DFT results

Formula	Symmetry	Method	Average bond length from As to its 4 closest atoms [Å]
GaAl2AsP2	Imm2	DFT (PBE)	2.468